Computed values

Crystal  System  Method  Remark  Mean Bader charge of the interlayer's B atoms [e]  Minimum B–Cu separation [Å]
the fcc Cu(111) / 12 B atoms per nm² / fcc Cu(111) junction  listed from the bottom up, close-packed rows parallel, the two leads aligned  r2SCAN meta-GGA  an idealized interface; a lower structure may exist  -0.22  2.05